First-principles data

An O atom (bonded to 2 In and 2 Zn; 2.83 Å from the defect) at an O vacancy holding one H (charge -1; as H on metal; the missing O was bonded to 1 In and 3 Zn; nearest metals Zn at 1.7 Å, In at 2.0 Å, Zn at 2.3 Å, Zn at 3.1 Å and Zn at 3.2 Å) in a-InGaZnO₄ at a low density of 4.75 g/cm³ was studied in r2SCAN (remark: such values missed their lab check; a learned potential made the glass; it may ionize in a larger cell; metals trap two of the electrons, and in HSE06 such forms are almost never as stable as charge +1), where its quadrupole coupling C_Q of ¹⁷O equals 2.83 MHz and its field-gradient asymmetry η equals 0.57.